DFT results

r2SCAN meta-GGA run on SrAgP (11-20) (No. 194), film 6.5 angstroms in thickness finished: surface energy = 1.02 J/m2
HSE06 hybrid DFT run on HP2-silicon(IV) sulfide, substitutional Ru impurity at the Si site (site 1 of 3), 1 out of 12 finished: substitution energy = 2.30 eV
HSE06 hybrid DFT run on GdNiAl (No. 189) finished: density of states within about 0.2 eV of the Fermi level = 0.552 states/eV per atom, spin polarisation near the Fermi level = 2.02 %, largest spin moment on one atom = 7.157 μB
r2SCAN meta-GGA run on MgCd3HgTe5 (No. 8) finished: hole mass (harmonic mean over directions) = 0.223 m_e
DFT (PBEsol) run on Fe4Pt5 (I4/mmm), neutral Fe vacancy, 27-atom cell, Pt-rich finished: defect formation energy = 1.28 eV
DFT (PBEsol) run on arsenic (No. 164) finished: density of states within about 0.2 eV of the Fermi level = 0.151 states/eV per atom, mean Fermi velocity = 5.819 10⁵ m/s
HSE06 hybrid DFT run on Ba2Ca2PBiO (No. 107), substitutional Rb impurity at the Ba site (6-fold site), 1 out of 10 (remark: doubtful) finished: substitution energy = 2.23 eV
HSE06 hybrid DFT run on BiTeS (010) (No. 12), film 6.4 angstroms in thickness (remark: doubtful) finished: work function = 4.11 eV
r2SCAN meta-GGA run on Ag2HgSiSe3Te (No. 8), substitutional S impurity at the Se site (site 2 of 2), 1 out of 12 finished: substitution energy = -0.20 eV
r2SCAN meta-GGA run on Ba2SrPbSe4 (No. 10), neutral vacancy on the Se sublattice (next to 3 Ba, 2 Pb and 1 Sr), calculated in a cell of 32 atoms finished: mean outward shift of the defect site's first shell of neighbours = -0.048 Å, largest shift of a host atom = 0.315 Å
TM run on Fe12Si3Ge (Pm-3m) (remark: doubtful: it includes the strain energy of another functional's geometry) finished: energy of formation = -0.35 eV/atom
TM run on Ti2PdAl8 (No. 123), neutral Ti on the Pd site, 44-atom supercell, referenced to the pure elements (remark: doubtful: it includes the strain energy of another functional's geometry) finished: defect formation energy = 2.60 eV
HSE06 hybrid DFT run on LaGa3 (C2/m), Al substituting for Ga (site 3 of 3), 1 in 24 (remark: doubtful: it includes the strain energy of another functional's geometry) finished: substitution energy = 0.17 eV
WC run on SrGa4O7 (No. 15), substitutional Se impurity at the O site (site 1 of 4), 1 out of 14 finished: calculated widest gap near the Fermi level = 1.136 eV, calculated gap between filled and empty levels = 1.136 eV
r2SCAN meta-GGA run on Ca2NiAuN (No. 123), neutral Au on the Ni site, 30-atom supercell, referenced to the pure elements finished: defect formation energy = 1.00 eV
r2SCAN+D3(BJ) run on titanium(II) bromide (No. 12), atomically thin sheet, thickness 1 layer finished: cleavage energy = 0.29 J/m2